According to DFT (PBEsol), Cs₂AlH₄F (P4/mmm, no. 123) has a VRH shear modulus G of 14.68 GPa, a Young's modulus (Voigt–Reuss–Hill average) of 35.97 GPa, an elastic stiffness coefficient c11 of 41.26 GPa, an elastic stiffness coefficient c12 of 0.75 GPa, an elastic stiffness coefficient c13 of 14.01 GPa and an elastic stiffness coefficient c33 of 70.32 GPa.
According to hybrid DFT (HSE06), K₉Ba₉Sb₈Te (R3m, no. 160) (far configuration) (remark: doubtful: it includes the strain energy of another functional's geometry) has an energy change ΔE on forming the pair from isolated defects of 0.050 eV.